Calculated properties

| Crystal | Symmetry | Case | Method | Remark | Result |
|---|---|---|---|---|---|
| TaPtS2Se2 | P3m1 | Nb substituting for Ta, 1 in 4 | DFT (LDA) | doubtful: it includes the strain energy of another functional's geometry | substitution energy -0.12 eV |
| MgMn2F6 | R-3 | (0001) facet, film thickness 10.1 Å | DFT-PBEsol | - | valence band maximum below the vacuum level 5.79 eV |
| CaLaY2Ru | P4/mmm | neutral Y vacancy (site 1 of 2), 30-atom cell | HISS | - | density of states within about 0.4 eV of the Fermi energy 0.759 states/eV per atom |
| O1-NiO2 | P-3m1 | Si substituting for Ni, 1 in 9 | DD-r²SCANH | - | calculated largest gap near EF 2.288 eV; calculated energy separation between the highest filled and lowest empty states 2.288 eV |